DFT results

tetragonal Ba2IrO4 (I4/mmm, No. 139), Ba_i (q = 0), 35-atom supercell, referenced to the pure elements by MACE-MPA-0 (machine-learned potential) -> defect formation energy 2.02 eV
rhombohedral germanium monoselenide (R3m, No. 160), V_Se (q = 0), 32-atom supercell, Ge-rich conditions by MACE-MPA-0 (machine-learned potential) -> defect formation energy 1.21 eV